DFT results

1. the gas-phase ion-pair formation e⁻ + Ti(OEt)2 → Ti(OEt)⁺ + OEt⁻ + e⁻: r2SCAN-D4//ωB97X-D3(BJ) (remark: not checked against measurements) thermochemical threshold at 0 K 9.26 eV
2. gas-phase dissociative electron attachment e⁻ + Cu(acac)(OH2) → Cu(acac)⁻ + H2O, acac: acetylacetonato: ωB97M-V//ωB97X-D3(BJ) (remark: not checked against measurements) thermochemical threshold at 0 K 0.38 eV